Within HSE06, S substituting for P (site 2 of 3) in In6N2P3Sb (Pm) (1 in 6) is found to have a density of states N(E) averaged over approximately EF ± 0.4 eV of 0.112 states/eV per atom.
Within r2SCAN, BaVNiP2 (I-4m2) is found to have a total magnetic moment per atom of 0.2 μ_B/atom.
Within r2SCAN, a cobalt substitutional on nickel (Co_Ni) in tetragonal Pt2Ni2GeSi (P4mm, No. 99) (1 out of 8) is found to have a substitution energy of 0.4 eV.
Within r2SCAN, a sheet of CuV2F12 is found to have a maximum local spin moment of 0.795 μ_B.
A neutral C interstitial in Cu3Sn (I4/mmm) (32-atom cell) was studied in PBEsol, where its density of states N(E) averaged over approximately EF ± 0.4 eV equals 0.309 states/eV per atom.
trigonal Hf2VS4Se2 (P-3m1, No. 164) was studied in r2SCAN, where its density of states N(E) averaged over approximately EF ± 0.4 eV equals 0.227 states/eV per atom, its spin polarization P close to the Fermi level equals 78.83 % and its maximum local spin moment equals 1.375 μ_B.
Within LDA, an antimony substitutional on sulfur (Sb_S) (site 2 of 5) in monoclinic Hf2Sn2S5Se3 (Pm, No. 6) (1 out of 10) (remark: doubtful) is found to have a net spin magnetic moment per cell of 0.004 μ_B and a maximum local spin moment of 0.001 μ_B.
A (100)-oriented surface of monoclinic Pb7Se6Te (C2/m, No. 12) (13.6 Å thin film) was studied in LDA (remark: doubtful: it includes the strain energy of another functional's geometry), where its γ_surf equals 0.5 J/m².
A neutral Mn vacancy (site 1 of 2) in Rb2Mn3Se4 (Ibam) (36-atom cell) was studied in HLE16 (remark: not the ground state), where its net spin magnetic moment per cell equals 53 μ_B and its maximum local spin moment equals 4.554 μ_B.
Within r2SCAN, a (010)-oriented surface of orthorhombic MnNi5 (Cmmm, No. 65) (5.2 Å thin film) (remark: doubtful) is found to have a γ_surf of 2.5 J/m².
Within MACE-MPA-0 (machine-learned potential), a (110)-oriented surface of tetragonal InGaAsSb (P4mm, No. 99) (16.1 Å thin film) is found to have a γ_surf of 0.1 J/m².
Within r2SCAN, a rhenium substitutional on zirconium (Re_Zr) in scheelite-type ZrSiO4 (1 out of 8) is found to have a substitution energy of 9.8 eV.
The (001) surface of MoNiSi (Pnma) (10.4 Å film) was studied in r²SCAN+SOC, where its density of states N(E) averaged over approximately EF ± 0.2 eV equals 0.694 states/eV per atom.
Within LDA, a (001)-oriented surface of monoclinic IrNiO4 (P2/c, No. 13) (5.0 Å thin film) is found to have a density of states N(E) averaged over approximately EF ± 0.2 eV of 0.721 states/eV per atom and a maximum local spin moment of 0.013 μ_B.
Within TM, a (10-11)-oriented surface of AlB2-type CrB2 (P6/mmm, No. 191) (9.6 Å thin film) is found to have a density of states N(E) averaged over approximately EF ± 0.2 eV of 0.460 states/eV per atom and a maximum local spin moment of 0.000 μ_B.
Within r²SCAN50, In5AlP5Sb (P3m1) is found to have a calculated largest gap near EF of 2.357 eV and a calculated energy of the lowest unoccupied state relative to the highest occupied state of 2.357 eV.
A sheet of PbMnBr4 (P2/m) (3 layers) was studied in r²SCAN+rVV10, where its maximum local spin moment equals 4.625 μ_B.
orthorhombic Ir2Pt (Cmcm, No. 63) was studied in HLE17, where its density of states N(E) averaged over approximately EF ± 0.2 eV equals 1.408 states/eV per atom.
Within r²SCAN+rVV10, orthorhombic Mn2HfWO8 (Cmmm, No. 65) (remark: not the ground state) is found to have a total magnetic moment per atom of 0.7 μ_B/atom.
Within PBEsol, monoclinic Ba2Ca2ZnCd (Pm, No. 6) is found to have a cell volume per atom of 38 Å^3/atom.
A neutral hafnium monovacancy (V_Hf) (3-fold site) in Hf3AlC2 MAX phase (P6_3/mmc, No. 194) (36 atoms per supercell) was studied in LDA, where its density of states N(E) averaged over approximately EF ± 0.4 eV equals 0.306 states/eV per atom.
Within PET-MAD-S 1.6 (machine-learned potential), hexagonal Y2RhSi3 (P6_3/mmc, No. 194) is found to have a ΔEf of -1.0 eV per atom.
Within vdW-DF-cx, a (100)-oriented surface of orthorhombic CuBiO3 (Pnma, No. 62) (6.6 Å thin film) is found to have a density of states N(E) averaged over approximately EF ± 0.2 eV of 0.564 states/eV per atom.
Within r²SCAN+SOC, a (100)-oriented surface of orthorhombic BaEr2NiO5 (Immm, No. 71) (3.7 Å thin film) is found to have a maximum local spin moment of 2.842 μ_B and a largest absolute orbital contribution to an atom's magnetic moment of 1.037 μ_B.